First-principles data

* CdSe3Zn2 (P31m, trigonal): r²SCAN formation energy -0.80 eV/atom
* AgC2Cu2LiY4 (I4/mmm, tetragonal): rSCAN (remark: doubtful: it includes the strain energy of another functional's geometry) formation energy -0.19 eV/atom
* BCaLiO3 (P-1, triclinic): MACE-MPA-0+D3(BJ) (machine-learned potential) formation energy -2.86 eV/atom
* GaMg2 (P-62m, hexagonal): PET-MAD-S 1.6 (machine-learned potential) formation energy -0.16 eV/atom; vs experimental value: GaMg2 (P-62c): formation enthalpy = -27.2 kJ/mol (derived from measured fusion and liquid mixing enthalpies, fusion and mixing calorimetry)